DFT results

carbon (C) [Fd-3m], Ru_{i} diffusion, path: the lowest for long-range travel, charge 0 by DFT-PBEsol (remark: a change of spin could lower the barrier) → diffusion barrier 4.13 eV